DFT results

According to SevenNet-l3i5 (machine-learned potential), Ag3Co3Ru2 (space group #25) (remark: without LO-TO splitting) has a top zone-centre optical mode of 225 cm⁻¹. At the vdW-DF-C09 level, Ge2Ga2Se5 (space group #164) shows a formation enthalpy of -0.41 eV/atom. At the HSEsol level, LiYbO2 (space group R-3m) (remark: 4f levels left out) shows a calculated lowest direct bandgap of 6.869 eV and an orientationally averaged effective hole mass (harmonic average) of 1.547 m_e. According to HSE06, Nb2V2C3N (space group R-3m) has an elastic constant C33 of 583.7 GPa, an elastic constant C44 of 188.8 GPa, a Poisson's ratio ν_H in the Hill approximation of 0.254, an aggregate compressional wave velocity V_P of 9.073 km s⁻¹, a v_t (polycrystal) of 5.208 km s⁻¹ and a Debye temperature Θ_D from the average sound velocity of 805.4 K. At the LAK level, BaBi2Al2O7 (space group R32) (remark: doubtful: it includes the strain energy of another functional's geometry) shows a formation enthalpy of -2.49 eV/atom. According to r2SCAN+rVV10, Sn4PtS10 (space group #164) (remark: doubtful: it includes the strain energy of another functional's geometry) has a formation enthalpy of -0.56 eV/atom. At the AM05 level, LuY3La2O9 (space group #156) (uniaxial strain ε = -3.6% along [0001]) shows a calculated energy band gap of 3.96 eV. At the PBEsol level, Lu3O (space group P6322) (remark: without LO-TO splitting) shows a top zone-centre optical mode of 321 cm⁻¹.